First-principles data

[ωB97M-V/SMD//B3LYP-D4 with no outer waters] [Hf(C3H4O3)(H2O)6]²⁺(aq), dodecahedral, singlet, ligand bound by 1 alcohol O and 1 carboxyl O; ligand, in any protonation state: L-lactate: HOMO energy = -9.981 eV, LUMO energy (may be a diffuse state) = 0.359 eV, continuum solvation energy = -1045.8 kJ/mol, dipole moment (about the center of mass) = 24.42 D
[ωB97M-V/SMD//B3LYP-D4 with no outer waters] [WO2(C6H4NO2)(OH)2]⁻ in aqueous solution, distorted octahedral, singlet, ligand bound by 1 carboxyl O and 1 ring N; ligand, in any protonation state: picolinate: HOMO energy = -10.026 eV, LUMO energy (may be a diffuse state) = 0.092 eV, continuum solvation energy = -317.0 kJ/mol, dipole moment (about the center of mass) = 17.35 D
[ωB97M-V/SMD//B3LYP-D4 with no outer waters] [Zr(C4H5NO4)(OH)2(H2O)2](aq), pentagonal bipyramidal, singlet, ligand bound by 1 amine N and 2 carboxyl O; ligand, in any protonation state: iminodiacetate: HOMO energy = -10.164 eV, LUMO energy (may be a diffuse state) = 0.620 eV, continuum solvation energy = -203.3 kJ/mol, dipole moment = 8.89 D
[ωB97M-V/SMD//B3LYP-D4 with no outer waters] monocation [Mn(C2H7O7P2)(H2O)4]⁺ in water solution, octahedral, sextet, ligand bound by 2 phosphoryl O, protonated at alcohol O and phosphoryl O ×3; ligand, in any protonation state: 1-hydroxyethane-1,1-diphosphonate: HOMO energy = -9.532 eV, LUMO energy (may be a diffuse state) = 0.417 eV, continuum solvation energy = -375.1 kJ/mol, dipole moment (about the center of mass) = 19.23 D
[ωB97M-V/SMD//B3LYP-D4 with no outer waters] monocation [Ge(C2H5NO2)(OH)(H2O)]⁺ in water solution, trigonal pyramidal, singlet, ligand bound by 1 carboxyl O, protonated at amine N; ligand, in any protonation state: glycinate: HOMO energy = -9.562 eV, LUMO energy (may be a diffuse state) = 0.904 eV, continuum solvation energy = -336.6 kJ/mol, dipole moment (about the center of mass) = 13.37 D
[ωB97M-V/SMD//B3LYP-D4 with no outer waters] [Sr(H3SiO4)(OH)(H2O)6](aq), distorted dodecahedral, singlet, ligand bound by 1 OH, protonated at O ×2 and coordinated O; ligand, in any protonation state: silicate: HOMO energy = -9.854 eV, LUMO energy (may be a diffuse state) = 0.360 eV, continuum solvation energy = -350.1 kJ/mol, dipole moment = 30.50 D
[ωB97M-V/SMD//B3LYP-D4 with no outer waters] [CuBr2]⁻ in aqueous solution, geometry: linear, multiplicity: 1: HOMO energy = -8.756 eV, LUMO energy (may be a diffuse state) = 0.676 eV, continuum solvation energy = -192.4 kJ/mol, dipole moment (about the center of mass) = 0.01 D